Computed values

DFT-r2SCAN predicts that the (010) facet of BiNi3Sn3 in Cm (4.1 Å film) has an average DOS within approximately ±0.2 eV of the Fermi level of 0.653 states/eV per atom. DFT-PBE predicts that the (10-10) facet of ζ′-Ag2Ga (6.8 Å film) (remark: doubtful) has an average DOS within approximately ±0.2 eV of the Fermi level of 0.426 states/eV per atom. DFT-r2SCAN gives a (001) film of GeNi (about 9 Å thick, with Si for the outermost Ge) (remark: doubtful) an average DOS within approximately ±0.2 eV of the Fermi level of 0.467 states/eV per atom. DFT-PBE predicts that the (001) facet of orthorhombic PdSn (9.4 Å film) has an average DOS within approximately ±0.2 eV of the Fermi level of 0.529 states/eV per atom. DFT-r2SCAN predicts that the (11-20) facet of C2NbV in P-6m2 (6.1 Å film) has an average DOS within approximately ±0.2 eV of the Fermi level of 0.571 states/eV per atom. DFT-PBEsol gives 1T-NbS2 in P-3m1 an average DOS within approximately ±0.2 eV of the Fermi level of 0.546 states/eV per atom and a mean magnitude of the group velocity on the Fermi surface of 4.842 10⁵ m/s. DFT-r2SCAN predicts that D023 Al3Hf has an average DOS within approximately ±0.2 eV of the Fermi level of 0.265 states/eV per atom. DFT-PBE predicts that a (0001) film of Mo4Ta (about 14 Å thick ({111} on the underlying cubic axes), with W for the outermost Mo) has an average DOS within approximately ±0.2 eV of the Fermi level of 0.694 states/eV per atom. DFT-r2SCAN predicts that the (001) surface of C54 TiSi2 in Fddd (12.8 Å film) has an average DOS within approximately ±0.2 eV of the Fermi level of 0.518 states/eV per atom. DFT-r2SCAN gives the (0001) facet of alpha-Co (18.1 Å film) an average DOS within approximately ±0.2 eV of the Fermi level of 0.690 states/eV per atom, a spin polarization near the Fermi level of -63.09 % and a largest local magnetic moment (spin contribution) of 1.975 Bohr magnetons. DFT-r2SCAN gives a (110) film of PbSnTe2 (about 10 Å thick ({100} on the underlying cubic axes), with Cd for the outermost Sn) an average DOS within approximately ±0.2 eV of the Fermi level of 0.109 states/eV per atom. DFT-PBEsol predicts that the (001) facet of tetragonal C2La (19.6 Å film) has an average DOS within approximately ±0.2 eV of the Fermi level of 0.327 states/eV per atom. DFT (LDA) predicts that the (111) facet of face-centered cubic Ru (4.4 Å film) has an average DOS within approximately ±0.2 eV of the Fermi level of 1.429 states/eV per atom. DFT-PBEsol predicts that the (110) facet of Fe2NiPt in Pmmm (8.5 Å film) has an average DOS within approximately ±0.2 eV of the Fermi level of 0.901 states/eV per atom, a spin polarization near the Fermi level of -58.06 % and a largest local magnetic moment (spin contribution) of 2.870 Bohr magnetons. DFT (LDA) predicts that GeSi4C in Cm has an average DOS within approximately ±0.2 eV of the Fermi level of 0.071 states/eV per atom. DFT-r2SCAN predicts that the (010) surface of MoPt2-type VPt2 in Immm (5.7 Å film) has an average DOS within approximately ±0.2 eV of the Fermi level of 1.311 states/eV per atom. DFT-r2SCAN gives the (010) facet of marcasite-type NiSb2 (9.6 Å film) an average DOS within approximately ±0.2 eV of the Fermi level of 0.519 states/eV per atom. DFT-PBE predicts that the (001) facet of Si6Ta2W in C222 (19.6 Å film) has an average DOS within approximately ±0.2 eV of the Fermi level of 0.489 states/eV per atom. vdW-DF-cx gives the (11-20) facet of CCrMoN in P3m1 (4.2 Å film) (remark: doubtful) an average DOS within approximately ±0.2 eV of the Fermi level of 0.614 states/eV per atom. AM05 gives the (10-10) surface of FePd in R-3m (6.3 Å film) an average DOS within approximately ±0.2 eV of the Fermi level of 0.865 states/eV per atom, a spin polarization near the Fermi level of -64.51 % and a largest local magnetic moment (spin contribution) of 3.148 Bohr magnetons. optB88-vdW predicts that a (111) film of InLa3 (about 9 Å thick, with Sn for the outermost In) has an average DOS within approximately ±0.2 eV of the Fermi level of 1.373 states/eV per atom. DFT (LDA) gives the (11-20) facet of CMoNZr in P3m1 (9.0 Å film) an average DOS within approximately ±0.2 eV of the Fermi level of 0.486 states/eV per atom. DFT-PBEsol predicts that the (110) facet of Al2CuNi in P4/mmm (8.2 Å film) has an average DOS within approximately ±0.2 eV of the Fermi level of 0.405 states/eV per atom. WC gives the (001) facet of B1 CTa (11.2 Å film) an average DOS within approximately ±0.2 eV of the Fermi level of 0.333 states/eV per atom. PW91 gives the (010) facet of Si2TiZr in Pmn2_1 (6.8 Å film) an average DOS within approximately ±0.2 eV of the Fermi level of 0.574 states/eV per atom. rev-vdW-DF2 predicts that FeMnNiPt in P4mm has an average DOS within approximately ±0.2 eV of the Fermi level of 0.808 states/eV per atom, a mean magnitude of the group velocity on the Fermi surface of 3.340 10⁵ m/s, a spin polarization near the Fermi level of -35.40 % and a largest local magnetic moment (spin contribution) of 3.380 Bohr magnetons. DFT-PBEsol gives the (100) facet of BiCuOTe in P4/nmm (6.0 Å film) (remark: doubtful) an average DOS within approximately ±0.2 eV of the Fermi level of 0.153 states/eV per atom. DFT (LDA) predicts that Ge2TaTi in Amm2 has an average DOS within approximately ±0.2 eV of the Fermi level of 0.475 states/eV per atom, a mean magnitude of the group velocity on the Fermi surface of 5.685 10⁵ m/s, a Hill shear modulus of 48.12 GPa, an E_Hill of 131.6 GPa, a ν_H of 0.367 and a longitudinal sound speed in the polycrystalline material of 4.823 km/s. DFT-PBEsol predicts that the (010) facet of LiO4Ti2 in Imm2 (8.0 Å film) has an average DOS within approximately ±0.2 eV of the Fermi level of 0.306 states/eV per atom. DFT-PBE gives Fe in Fm-3m (remark: doubtful) an average DOS within approximately ±0.2 eV of the Fermi level of 1.740 states/eV per atom and a mean magnitude of the group velocity on the Fermi surface of 3.525 10⁵ m/s. DFT-PBEsol predicts that the (10-10) surface of LiC6 in P6/mmm (3.7 Å film) has an average DOS within approximately ±0.2 eV of the Fermi level of 0.181 states/eV per atom. DFT (LDA) predicts that the (11-20) facet of R8 Ge in R-3 (17.5 Å film, hydrogen-capped) (remark: doubtful) has an average DOS within approximately ±0.2 eV of the Fermi level of 0.051 states/eV per atom.